Computed values

Compound, Symmetry, System, Theory, Remark, Result
hexagonal AgCaGe, P-62m, -, r2SCAN, -, calculated Eg 0.00 eV
tetragonal In6Ni4Y, I-42m, -, r2SCAN, -, average energy of a set of vacancies 1.51 eV
cubic H4K3Na, Pm-3m, -, r2SCAN, -, modulus of elasticity in shear 13 GPa; Young's modulus 30 GPa
tetragonal CdGe2P4Zn, I-4, Ni_Ge defect, "the study of a defect (r2SCAN, against HSE06's band edges)", -, "defect formation energy for a midgap Fermi level, minimized over the allowed atomic chemical potentials 1.67 eV; E_form (lowest-energy defect site, midgap EF, growth conditions favouring the defect) 1.65 eV"
orthorhombic K2S2TeTi, Cmcm, -, r2SCAN+rVV10, -, net spin moment 0.00 Bohr magnetons per atom
(40-3) monoclinic Nb4PdRu2Te12 surface, C2/m, -, r2SCAN+rVV10, -, γ_surf 0.30 J/m^2
orthorhombic C16HfW15, Fmm2, -, r2SCAN, -, calculated Eg 0.00 eV
cubic InNi4Zr, F-43m, -, PBEsol, -, bulk modulus B0 184 GPa
tetragonal NaTe4Y, P4/nbm, -, r2SCAN, -, cell volume per atom 31.3 A^3/atom
(01-12) rhombohedral Al3La2Mg surface, R-3m, -, r2SCAN+rVV10, -, γ_surf 1.25 J/m^2
rhombohedral Al31CoO48, R3, -, r2SCAN, -, net spin moment 0.00 Bohr magnetons per atom
orthorhombic ErN4Ta2, Cmcm, -, r2SCAN, -, cell volume per atom 11.5 A^3/atom
Ba2Ca(BO3)2, C2/m, -, r2SCAN+rVV10, -, net spin moment 0.00 Bohr magnetons per atom
RbLuZnS3, Cmcm, -, r2SCAN+rVV10, -, density 4.80 g/cc; decomposition energy ΔEd (compound minus competing phases) 2 meV atom⁻¹; cohesive energy 4.46 eV per atom
orthorhombic CV3, Cmcm, spin polarization neglected, r2SCAN, -, cell volume per atom 11.3 A^3/atom
tetragonal AgGaMg2Te4, I-42m, P_Te defect, "the study of a defect (r2SCAN+rVV10, against HSE06's band edges, with one trapped carrier's self-interaction removed)", -, "defect formation energy for a midgap Fermi level, minimized over the allowed atomic chemical potentials 0.99 eV"
rhombohedral Bi2BrTe, R-3m, -, r2SCAN+rVV10, -, bulk modulus B0 23 GPa
trigonal GeSiTe3, P-31m, -, r2SCAN+rVV10, -, lowest antisite pair formation energy 0.34 eV
CaZnF4, I41/a, -, r2SCAN+rVV10, -, elongation of the Wulff shape 1; flatness of the equilibrium crystal shape 1.041; fraction of the Wulff shape covered by the predominant {hkl} family 37 %; Wulff-shape surface energy Σγ_hkl A_hkl/ΣA_hkl 0.75 J/m^2; E_form (5 nm NP) -3.367 eV per atom; particle sphericity from the Wulff construction 0.95
Lu2O3, Ia-3, (111) surface, r2SCAN, -, ionisation energy 5.68 eV
monoclinic CdCu2SeSiTe3, Cm, -, r2SCAN+rVV10, -, bulk modulus B0 60 GPa
orthorhombic Ag3Al2Rb, Cmcm, -, BEEF-vdW, -, cell volume per atom 24.4 A^3/atom
(112) tetragonal In4Pd2Sc surface, P4/mmm, -, r2SCAN, -, γ_surf 0.95 J/m^2
triclinic Al14O33Sr12, P1, -, r2SCAN, -, net spin moment 0.00 Bohr magnetons per atom
(131) monoclinic N5Zr6 surface, C2/m, -, the study of adsorption in HSE06+D4 (starting from r2SCAN's structures), -, energy change on oxygen adsorption using the HSE06 hybrid functional with Grimme's D4 dispersion -2.70 eV
pyrochlore La2O7Zr2, -, -, r2SCAN, with most of the surface rearranged, elongation of the Wulff shape 1; flatness of the equilibrium crystal shape 1; fraction of the Wulff shape covered by the predominant {hkl} family 100 %; Wulff-shape surface energy Σγ_hkl A_hkl/ΣA_hkl 1.24 J/m^2; E_form (5 nm NP) -3.657 eV per atom; particle sphericity from the Wulff construction 0.93
orthorhombic CuEr2KSe4, Cmcm, -, r2SCAN, -, formation energy -1.75 eV per atom
tetragonal Ca2P3Pt7Zn, I-4m2, -, r2SCAN, -, density 12.31 g/cc; decomposition energy ΔEd (compound minus competing phases) -16 meV atom⁻¹; cohesive energy 5.20 eV per atom; DOS at the Fermi level 0.29 per eV per atom
InGeTe2, R-3m, -, r2SCAN+rVV10, -, modulus of elasticity in shear 23 GPa; Young's modulus 60 GPa
monoclinic AsNa2Pt2, C2/c, -, r2SCAN, -, cell volume per atom 20.0 A^3/atom
(001) monoclinic Sb3Te6Y surface, P21/m, -, r2SCAN+rVV10, -, γ_surf 0.29 J/m^2
orthorhombic Bi2S2Te, Pnma, -, r2SCAN+rVV10, -, net spin moment 0.00 Bohr magnetons per atom